compound & symmetry & system & theory & remark & result \\
\hline
NiSi & Pnma & Pt-H pair (Pt on Ni's site and interstitial H), MnP type structure, 96-site supercell & DFT (r2SCAN) & not checked against measurements & binding energy Eb in the most energetically favorable arrangement identified (positive values indicate attraction) 0.026 eV \\
gaseous Cr(CO)4(SMe2)⁺ & - & doublet, cation of: tetracarbonyl(dimethyl sulfide)chromium & ωB97X-D3(BJ) & a ground state's spin is unsure & center-to-ligand d_min(Cr–C) 1.942 Å; longest center-to-ligand Cr–C distance 2.002 Å; r(Cr-S) 2.321 Å; minimum C-Cr-C angle 90 deg; widest angle at chromium between two Cr–C bonds 178 deg; narrowest C–Cr–S angle 90 deg \\
a free-standing (101) film of 10 cation layers cut from rutile (P42/mnm) GeO2 & - & bare & r2SCAN+rVV10 & not checked against measurements & surface stress along the 4.40 Å cell edge (tensile positive) 0.52 N/m; surface stress ⊥ 4.40 Å cell edge (+ tensile, − compressive) 1.79 N/m; magnitude of the surface stress fxy (x along the 4.40 Å cell edge) 0.03 N/m \\
otherwise clean GaSb(110) surface & - & reaction AsH2* + H* → AsH* + H2(g) (elimination from an adsorbed fragment; the group's H leaves with the other site's H) at two bonded surface atoms (Ga-AsH2 and Sb-H), 1.58 nm² supercell & r2SCAN+rVV10 & not checked against measurements & forward activation energy 1.35 eV \\
amorphous In-Ga mixed oxide with a molar In-to-Ga ratio of 2:1 & - & O atom (bonded to 2 In and 1 Ga; 2.92 Å from the defect) at an O vacancy (charge 0; the missing O was bonded to 2 In and 1 Ga; nearest metals Ga at 1.7 Å, In at 1.9 Å, In at 2.4 Å, In at 3.0 Å and Ga at 3.1 Å) & HSE06 on r2SCAN geometries & such values missed their lab check; a learned potential made the glass & C_Q (e²qQ/h) of ¹⁷O 5.62 MHz \\
amorphous In-Ga mixed oxide with a molar In-to-Ga ratio of 1:2 & - & Ga atom (bonded to 5 O; 2.69 Å from the defect) at interstitial H (charge +1; as a hydroxyl; nearest metals Ga at 2.5 Å, Ga at 2.7 Å, Ga at 2.7 Å, In at 2.7 Å and Ga at 3.3 Å) & HSE06 on r2SCAN geometries & such values missed their lab check; a learned potential made the glass & ⁷¹Ga QCC (C_Q) 30.9 MHz \\
cubic boron nitride & - & C–O defect pair (C_B–O_N), charge -1, spin 1/2, about Cs symmetry, nucleus: O with 3 B at 1.46 to 1.52 Å, part of the defect, 2.1 Å from the atom with the most spin & r2SCAN on HSE06 geometries & - & ¹⁷O quadrupole coupling constant 9.93 MHz; Voronoi spin population of the atom 0.058 electrons \\
shorted capacitor of polar (Pca21) Hf0.5Zr0.5O2 (001) on Ti-ended TiN(111) and under Ir(111) & - & 8 cation planes thick, ordered alloy, rock-salt TiN and fcc Ir strained to fit the film, abrupt single-domain model, polarization counted from cubic fluorite, polarized away from the top interface & r2SCAN+rVV10 & not checked against measurements; the top electrode is strained by up to 6.9%; the film became distorted at an interface & through-thickness electric field in the film (positive along P, negative against it) -9.3 MV/cm \\